Crystal	Space group	Case	Functional	Result
BaPd₂Sb₂	P4/nmm, #129	substitutional Pb impurity at the Sb site (4-fold site), 1 in 12	r2SCAN meta-GGA	lattice constant a 4.775 Å; lattice constant c 10.82 Å; mean distance from the doped site to its 4 nearest neighbours 2.829 Å; change in volume per atom 0.498 %
Ti₂Ga	Cmcm, #63	-	r2SCAN meta-GGA	lattice constant a 3.032 Å; lattice constant b 13.96 Å; lattice constant c 4.562 Å; density 5.690 g/cm³; mean distance to the nearest neighbour 2.726 Å; shortest distance between two atoms 2.705 Å
RuAl2	Fddd	Au substituting for Al, 1 in 16	r2SCAN meta-GGA	lattice constant a 4.710 Å; lattice constant b 8.017 Å; lattice constant c 8.862 Å; mean distance from the doped site to its 10 nearest neighbours 2.687 Å; change in volume per atom 1.438 %
VPd₆Cu₅	C2/m, #12	substitutional Pt impurity at the Cu site (site 3 of 3), 1 in 15	r2SCAN meta-GGA	lattice constant a 3.924 Å; lattice constant b 11.73 Å; lattice constant c 7.026 Å; mean distance from the doped site to its 12 nearest neighbours 2.717 Å; change in volume per atom 1.003 %